- TiPd2Cu in I4/mmm: r2SCAN meta-GGA reflection dip wavelength λ_dip 420 nm, reflectance at the dip 51 %
- gamma′-Co3Al: r2SCAN meta-GGA reflection dip wavelength λ_dip 540 nm, reflectance at the dip 48 %
- PtCuZnGa in F-43m: r2SCAN meta-GGA reflection dip wavelength λ_dip 530 nm, reflectance at the dip 26 %
- TaFeRu2 in Fm-3m: r2SCAN meta-GGA reflection dip wavelength λ_dip 540 nm, reflectance at the dip 49 %